First-principles data

Q: What does PBEsol on rescaled r²SCAN geometries give for interstitial C in PtAl2 (space group Fm-3m) (C takes a site of Pt and pushes that atom out, under 1 bar each of CH4 and H2, if no compound forms) (remark: not checked against measurements; the lowest interstitial has a host atom off its site, which may take a high barrier to reach; in the undisturbed crystal it would dissolve less, bind to vacancies more strongly and perhaps move faster)?
A: The log10 of the solubility in C atoms per host atom (100 °C) is -34.6, the log10 of the solubility in C atoms per host atom (400 °C) is -16.1 and the log10 of the solubility in C atoms per host atom (800 °C) is -7.3.